{"formula": "BaAuGa2", "case": "(001) film, about 14 Å thick (on the ordered crystal's own axes)", "xc": "r2SCAN", "electronic DOS in a window of about ±0.2 eV centered on the Fermi energy [states/eV per atom]": 0.536}
{"formula": "In4MgSr5 (1 1 0)", "sg": "P4/mmm, no. 123", "case": "film thickness 5.7 Å", "xc": "PBEsol", "electronic DOS in a window of about ±0.2 eV centered on the Fermi energy [states/eV per atom]": 0.957}